Computed values

When a Ga vacancy (charge +1; 8.4 Å into the In0.5Ga0.5As from the interface; nearest its centre are As at 0.1 Å, As at 2.4 Å and As at 2.4 Å) in a stack of Al2O3/As-terminated In0.5Ga0.5As(001) is calculated with PBEsol on HSE06 geometries (remark: atoms' shifts narrowly missed their lab check; one small model of the interface; the alloy is an ordered stand-in; atoms move off their sites), the initial-state As 3d BE with the defect minus that without it, for one atom 0.1 Å from the defect center is 1.21 eV, the change in As 3d binding energy on introducing the defect (initial-state model, 2-atom average at 2.4 Å from the defect centre) is 0.51 eV, the initial-state As 3d BE with the defect minus that without it, for one atom 2.5 Å from the defect center is 0.50 eV, the change in In 3d binding energy on introducing the defect (initial-state model, 2-atom average at 3.9 Å from the defect centre) is 0.15 eV, the initial-state Ga 2p BE with the defect minus that without it, for one atom 4.0 Å from the defect center is 0.18 eV and the initial-state Ga 2p BE with the defect minus that without it, for one atom 4.1 Å from the defect center is 0.17 eV.